DFT results

Compound, Symmetry, Case, Theory, Remark, Result
HfO2, Pca21, "Al on Hf's site next to a vacancy of O, charge 0, spin 1/2, on the O site with 4 Hf at a mean 2.18 Å, about C1 symmetry, nucleus: Hf with 6 O at 2.03 to 2.21 Å, with the most spin", DD-PBE0 on HSE06 geometries, the electron may be partly the host's own, net spin on the atom (in its Voronoi cell) 0.284 electrons
Si, -, "Cr–Ga complex (Crᵢ–Ga_Si), charge 0, spin 5/2, about C3v symmetry, nucleus: Si with 4 Si at 2.32 to 2.42 Å and 1 Cr at 2.50 Å, 2.5 Å from the atom with the most spin, mean of 3 alike", PBEsol on HSE06 geometries, -, net spin on the atom (in its Voronoi cell) 0.126 electrons
GaAs, -, "vacancy–Te complex (VGa–TeAs), charge -1, spin 1/2, about Cs symmetry, nucleus: Ga with 4 As at 2.45 to 2.48 Å, 2.45 Å from the atom with the most spin, mean of 2 alike", r2SCAN on HSE06 geometries, sensitive to the k-mesh, net spin on the atom (in its Voronoi cell) 0.016 electrons
4H-SiC, P63mc, "Cl on C's site next to vanadium (V, which isn't a vacancy) on Si's site, 4H polytype, charge -1, spin 3/2, on the hexagonal site of C and the hexagonal site of Si, about Cs symmetry, nucleus: V with 3 C at 1.99 to 2.00 Å and 1 Cl at 2.34 Å, part of the defect and with the most spin", PBEsol on HSE06 geometries, -, net spin on the atom (in its Voronoi cell) 2.095 electrons
monoclinic ZrO2, P21/c, "Ir on Zr's site, charge +3, spin 2, about C1 symmetry, nucleus: Ir with 6 O at 1.86 to 2.00 Å, part of the defect and with the most spin", DD-PBE0 on HSE06 geometries, -, net spin on the atom (in its Voronoi cell) 1.597 electrons
HfZrO₄, "Pc, #7", "Si–F complex (SiHf–FO), polar orthorhombic phase, Hf and Zr in alternate (001) planes, charge 0, spin 1/2, on the O site with 2 Hf and 1 Zr at a mean 2.11 Å, about C1 symmetry, nucleus: F with 1 Hf at 2.07 Å and 1 Zr at 2.19 Å, part of the defect, 2.64 Å from the atom with the most spin", HSE06, this charge is never the stable one, net spin on the atom (in its Voronoi cell) 0.039 electrons; net s spin on the atom (in its PAW sphere) 0.002 electrons; net p spin on the atom (in its PAW sphere) 0.011 electrons